rock-salt scandium monosulphide (Fm-3m, #225) by DFT-PBE (remark: without LO-TO splitting) → top optical phonon 304 cm-1
GaLaTe3 (P3m1, #156) by MACE-MPA-0+D3(BJ) (machine-learned potential) (remark: doubtful: it relaxed to a cell whose proportions differ from the given one's by over 8%; without LO-TO splitting) → top optical phonon 206 cm-1
dirubidium trisulfide (Cmc21, #36) by DFT-PBE (remark: without LO-TO splitting) → top optical phonon 449 cm-1
dhcp aluminium, at 1.5 GPa by MEAM (force field) (remark: without LO-TO splitting) → top optical phonon 320 cm-1